At the PBE0 level, KLiO (Cmce) shows a calculated bandgap of 4.74 eV.